r²SCAN run on Cs3NaHf2O6 (Ima2) finished: magnetic moment = 0.0 μB per atom
r2SCAN+rVV10 run on In2BiP (I-42d, no. 122) finished: magnetic moment = 0.0 μB per atom
r²SCAN run on Ca6Mg(CO3)7 (R-3, no. 148) finished: magnetic moment = 0.0 μB per atom
r2SCAN+U run on Ca2CuTaO6 (P2_1/c, no. 14) finished: magnetic moment = 0.0 μB per atom
r2SCANh run on MnV5O12 (C2, no. 5) finished: magnetic moment = 0.4 μB per atom
r2SCAN+rVV10 run on MgNb2O4 (Pmma, no. 51) finished: magnetic moment = 0.0 μB per atom
r²SCAN run on NbON (Pca21) finished: magnetic moment = 0.0 μB per atom
r²SCAN run on Pb4Cu2Se3S2 (P-3m1, no. 164) finished: magnetic moment = 0.0 μB per atom
r2SCAN+U run on BiMnTiO5 (Pbam) finished: magnetic moment = 0.0 μB per atom
HSE06+D3 run on ZnI2 (Ibam, no. 72) finished: magnetic moment = 0.0 μB per atom
r²SCAN run on KCuAl2Te4 (C2/c, no. 15) finished: magnetic moment = 0.0 μB per atom
r²SCAN run on Sc15Sb17S48 (P1, no. 1) finished: magnetic moment = 0.0 μB per atom
r²SCAN run on Ni2PdP (Cmcm, no. 63) finished: magnetic moment = 0.0 μB per atom
r2SCAN+rVV10 run on Th3P4-type La3Te4 finished: magnetic moment = 0.0 μB per atom
r²SCAN run on Co2C (Pnnm, no. 58) finished: magnetic moment = 0.0 μB per atom
HSE run on ScCuSn (F-43m) finished: magnetic moment = 0.0 μB per atom